First-principles data

(100) δ′-dititanium nitride surface, film thickness 6.2 Å by AM05 → electronic DOS in a window of about ±0.2 eV centered on the Fermi energy 0.555 states/eV per atom
(110) gallium tantalate surface (I4_1/amd), film thickness 6.8 Å by optB88-vdW (remark: doubtful: it includes the strain energy of another functional's geometry) → surface energy σ 1.07 J/m2
(110) nickel surface (Fm-3m), film thickness 11.0 Å by DFT-PBEsol → surface energy σ 2.74 J/m2; vs experiment: Ni (Fm-3m): mean surface energy 1.86 J/m²
Ga6N5As (P3m1), neutral gallium vacancy (V_Ga) (site 6 of 6), 36-site supercell by DFT-PBEsol → maximum displacement of a host atom from its unrelaxed position 0.351 angstrom